| Compound | Theory | Remark | lg(k_fwd/s⁻¹) at 200 °C | lg(k_fwd/s⁻¹) at 300 °C | lg(k_fwd/s⁻¹) at 400 °C | lg(k_rev/s⁻¹) at 300 °C, site-normalised, unit coverages | log10 of the reaction probability per gas-surface collision at 300 °C |
|---|---|---|---|---|---|---|---|
| the reaction CH3CHCH2* → CH3CHCH* + H* on Rh(211) | harmonic transition-state theory on r²SCAN+rVV10//rev-vdW-DF2 | the same calculation in rev-vdW-DF2 missed its lab check on barriers; the slab's lower magnetic state isn't used | 9.1 | 9.8 | 10.3 | 8.4 | 0.0 |